Computed values

According to r2SCAN+SOC, La2PtSi2Ge [Pmm2, #25] has a DOS near EF (about ±0.4 eV) of 0.463 states/eV per atom and an energy relative to the composition-weighted average of La2PtGe3 and La2PtSi3 in their Pmm2 forms of -12.09 meV atom⁻¹.